DFT results

Within PBEsol, BiGaHf$_2$Pt$_2$ (space group I$\bar{4}$2d, No. 122) (remark: without LO-TO splitting) is found to have a highest optical phonon frequency at Γ of 191 cm⁻¹.